DFT results

GGA-PBEsol run on Nb2Ru3Mo4 (space group P-3m1, #164) finished: average DOS within approximately ±0.2 eV of the Fermi level = 1.068 states/eV per atom
GGA-PBEsol run on IrRh4 (space group I4/m) finished: average DOS within approximately ±0.2 eV of the Fermi level = 1.220 states/eV per atom, shear modulus (VRH average) = 187.7 GPa, E_VRH = 469.7 GPa, elastic tensor component C11 = 534.0 GPa, elastic tensor component C12 = 192.0 GPa, elastic tensor component C13 = 219.5 GPa
HISS run on CaIrAu (space group Imma, #74) (remark: doubtful: the k-mesh, or the interpolation on it, may be too coarse) finished: average DOS within approximately ±0.2 eV of the Fermi level = 0.454 states/eV per atom
WC run on BaMoBiO6 (space group P312), on the lattice of BaMoSbO6 finished: average DOS within approximately ±0.2 eV of the Fermi level = 0.329 states/eV per atom
r2SCAN+D3(BJ)-ATM+SOC run on Ti2HfMoC4 (space group C2/m, #12) finished: average DOS within approximately ±0.2 eV of the Fermi level = 0.321 states/eV per atom
DFT-LDA run on HfZnGa2 (space group P4/mmm, #123) finished: average DOS within approximately ±0.2 eV of the Fermi level = 0.256 states/eV per atom, mean Fermi speed = 8.949 10⁵ m/s
AM05 run on SnAu2SbBi2 (space group Cm) finished: average DOS within approximately ±0.2 eV of the Fermi level = 0.323 states/eV per atom
DFT-LDA run on BaZrN2 (space group R-3m, #166), +0.8% biaxial strain in the (10-10) plane (remark: doubtful: the average over energy may be far from the value at the Fermi level itself, and can even change the other way) finished: average DOS within approximately ±0.2 eV of the Fermi level = 0.174 states/eV per atom
vdW-DF-cx run on CuAsSe4 (space group C2/m, #12) finished: average DOS within approximately ±0.2 eV of the Fermi level = 0.555 states/eV per atom
vdW-DF2 run on CoNi2Ge4 (space group R-3m) finished: average DOS within approximately ±0.2 eV of the Fermi level = 0.411 states/eV per atom
r2SCAN+SOC run on Al4N2AsSb (space group Pmm2, #25), +1% biaxial strain in the (100) plane finished: average DOS within approximately ±0.2 eV of the Fermi level = 0.183 states/eV per atom
HSE12s run on NbS2 (space group R-3m, #166), +2.4% biaxial strain in the (0001) plane finished: average DOS within approximately ±0.2 eV of the Fermi level = 0.599 states/eV per atom, mean Fermi speed = 4.800 10⁵ m/s